| Compound | Space group | Case | Functional | Remark | Result | experimental value |
|---|---|---|---|---|---|---|
| Zr3ScN | Pm-3m, No. 221 | - | r²SCAN, for the best-conducting or the mean polarisation | above a zero of ε1 at 1.81 eV that is too damped to count | lowest plasmon energy for the most conductive or the average polarisation 6.83 eV | - |
| ordered Mg0.5Zn0.5S | P-4m2, No. 115 | - | G₀W₀@r²SCAN, with spin-orbit coupling where it matters, at 300 K | - | G0W0 hole density-of-states effective mass 2.12 m_e | - |
| CoU | I2_13, No. 199 | - | DFT-r2SCAN | - | shear elastic modulus 71 GPa; Young's modulus 193 GPa | - |
| YAP (AlYO3) | - | - | r²SCAN, quasi-harmonic to first order | - | average linear CTE at room temperature (r2SCAN) 6.9 10⁻⁶/K; r2SCAN average linear TEC in the range 300–1000 K 8.7 10⁻⁶/K; average Grüneisen parameter at room temperature (r2SCAN) 1.44; isochoric temperature derivative of pressure at room temperature from r2SCAN 4.23 MPa/K | linear thermal expansion coefficient 9 10⁻⁶/K (perovskite, single crystal) |
| Hf5Si4 | P4_12_12, No. 92 | compare: mixture | BEEF-vdW against the same mixture relaxed again | - | BEEF-vdW decomposition energy ΔEd (compound minus competing-phase mixture) 8 meV atom⁻¹ | - |
| Th3Bi2As | C2/m | - | r²SCAN+rVV10 | - | crystallographic density Dx 10.49 g cm⁻³; signed distance to the hull of all other phases (positive above) 15 meV atom⁻¹; cohesive energy per atom 5.57 eV/atom; DOS at the Fermi level 0.45 per eV per atom | - |
| La4P3Se | Cmmm | - | DFT-r2SCAN | - | shear elastic modulus 46 GPa; Young's modulus 115 GPa | - |
| Sc3Zr2In3 | Immm | - | DFT-r2SCAN | - | ΔEf -0.43 eV/atom | - |
| HgCuAgSiS4 | Pc, No. 7 | temperature: 300 | Boltzmann equation in r²SCAN | - | average lattice thermal conductivity at room temperature from the Boltzmann transport equation with r2SCAN 0.64 W/(m·K); lowest principal lattice thermal conductivity at room temperature from the phonon Boltzmann equation with r2SCAN force constants 0.52 W/(m·K); anisotropy factor κ_lat(max)/κ_lat(min) at room temperature from the BTE with the r2SCAN meta-GGA 1.38; average frequency-normalised phonon broadening at room temperature at the r2SCAN level 5.3 %; relative coherence contribution to the lattice thermal conductivity at room temperature (r2SCAN) 23.18 % | - |
| Bi4GeSe7 | P-3m1, No. 164 | - | r²SCAN+rVV10 | - | cell volume per atom 27.9 Å³/atom | - |
| CsPbF3 | R3c | - | DFT-r2SCAN | - | shear elastic modulus 7 GPa; Young's modulus 19 GPa | - |
| IrSr6Na2 | Fm-3m, No. 225 | - | DFT-r2SCAN | - | crystallographic density Dx 2.98 g cm⁻³; signed distance to the hull of all other phases (positive above) 6 meV atom⁻¹; cohesive energy per atom 2.34 eV/atom; DOS at the Fermi level 0.54 per eV per atom | - |
| SnCs2Ge3O9(10-11) slab | P6_3/m, No. 176 | - | DFT-r2SCAN | may be polar | surface energy 1.15 J/m^2 | - |
| Na3InO3 | P21/c | - | DFT-r2SCAN | - | crystallographic density Dx 3.68 g cm⁻³; signed distance to the hull of all other phases (positive above) 53 meV atom⁻¹; cohesive energy per atom 3.62 eV/atom | - |
| BeSiSbP | Cc, No. 9 | - | DFT-r2SCAN | - | calculated smallest direct band-gap energy Eg,dir 1.03 eV | - |
| FeTa3S6 | P6322 | - | rev-vdW-DF2 | - | crystallographic density Dx 8.06 g cm⁻³; DOS at the Fermi level 0.17 per eV per atom | - |
| Zr5YO12 | P1, No. 1 | - | DFT-r2SCAN | - | min. optical phonon freq. (Γ point) 91 cm⁻¹ | - |
| NiZn4 | P213 | (100) surface, no spin | DFT-r2SCAN | - | surface energy 1.41 J/m^2 | - |
| InScSe2 | R-3m, No. 166 | - | an independent-particle absorption spectrum (r²SCAN, shifted to HSE06's gap) | - | static birefringence Δn (IPA) 0.233; polarization-dependent absorption edge shift 0.31 eV; n(0) (IPA) 3.07; independent-particle electronic dielectric constant 9.42; calculated optical absorption edge minus bandgap 1.48 eV | - |
| Ba4Bi2O | I4mm | - | strained cells' stresses (r²SCAN) | - | AMSET input longitudinal modulus 58 GPa | - |
| Rh5Sc2P2 | P4/mmm, No. 123 | - | r²SCAN+rVV10 | - | cell volume per atom 14.7 Å³/atom | - |
| Zr4FePt | I422 | (312) surface | DFT-r2SCAN | - | surface energy 1.85 J/m^2 | - |
| BiBa3N | P6_3/mmc, No. 194 | - | r²SCAN+rVV10 | - | lattice thermal conductivity along the a axis at room temperature from the Boltzmann transport equation with r2SCAN 0.89 W/(m·K); lattice thermal conductivity along the b axis at room temperature (BTE, r2SCAN) 0.89 W/(m·K); c-axis lattice thermal conductivity at room temperature from the Boltzmann transport equation with r2SCAN 2.79 W/(m·K); r2SCAN BTE mean free path Λ50 at 50% thermal conductivity accumulation at room temperature 8.6 nm; Tr(κL)/3 of the isotopically pure material at room temperature (BTE, r2SCAN functional) 1.53 W/(m·K); τ_4ph⁻¹/τ_tot⁻¹ for heat-carrying modes (r2SCAN-BTE, T = 300 K) 13.9 % | - |
| 6H-Ta2SrBa3O9 | - | - | DFT-HSE06 | - | calculated band-gap energy 5.72 eV | - |
| Cu2CdGeTe2S2 | C2 | temperature: 300, mass of: Te, mass: 79.0 | Boltzmann equation in r²SCAN, with Te's mass set to 79 | - | relative coherence contribution to the lattice thermal conductivity at room temperature (BTE, r2SCAN, one element's mass changed) 2.22 %; four-phonon contribution to the total scattering rate of heat-carrying phonons at room temperature with one element's mass modified (BTE, r2SCAN) 12.8 %; mean free path Λ50 at which the normalized cumulative κ_lat reaches 0.5 (r²SCAN BTE, one element's mass modified, T = 300 K) 167.0 nm; lattice thermal conductivity along the a axis at room temperature from the Boltzmann transport equation in r2SCAN with the atomic mass of one element changed 3.94 W/(m·K); b-axis lattice thermal conductivity at room temperature (BTE, r2SCAN) with the atomic mass of one element changed 3.97 W/(m·K); r²SCAN Boltzmann transport lattice thermal conductivity κ_lat along c at room temperature with an artificial mass for one element 4.06 W/(m·K) | - |
| InMg2AgTe4 | I-42m, No. 121 | - | DFT-HSE06 | - | calculated smallest direct band-gap energy Eg,dir 2.03 eV; crystallographic density Dx 4.77 g cm⁻³; signed distance to the hull of all other phases (positive above) 5 meV atom⁻¹ | - |
| GeSi2O6 | C2/c | - | DFT-r2SCAN | - | ΔEf -2.56 eV/atom | - |
| defect chalcopyrite Al2CdSe4 | I-4, No. 82 | - | DFT-r2SCAN | - | lattice thermal conductivity along the a axis at room temperature from the Boltzmann transport equation with r2SCAN 4.81 W/(m·K); lattice thermal conductivity along the b axis at room temperature (BTE, r2SCAN) 4.81 W/(m·K); c-axis lattice thermal conductivity at room temperature from the Boltzmann transport equation with r2SCAN 5.03 W/(m·K); r2SCAN BTE mean free path Λ50 at 50% thermal conductivity accumulation at room temperature 104.4 nm; Tr(κL)/3 of the isotopically pure material at room temperature (BTE, r2SCAN functional) 4.98 W/(m·K); τ_4ph⁻¹/τ_tot⁻¹ for heat-carrying modes (r2SCAN-BTE, T = 300 K) 9.0 % | - |
| Os2Mo3C | P4_132, No. 213 | - | DFT-r2SCAN | - | shear elastic modulus 128 GPa; Young's modulus 340 GPa | - |
| Pr2CF2 | P-3m1, No. 164 | - | r²SCAN+rVV10 | - | crystallographic density Dx 6.40 g cm⁻³; signed distance to the hull of all other phases (positive above) -13 meV atom⁻¹ | - |
| SrVO2(PO4) | P21/c | - | DFT-HSE06 | - | calculated smallest direct band-gap energy Eg,dir 4.18 eV | - |
| Co3Mo2Si Laves phase | - | - | r²SCAN+rVV10, from the optical spectrum | - | conduction-electron plasma energy 2.97 eV | - |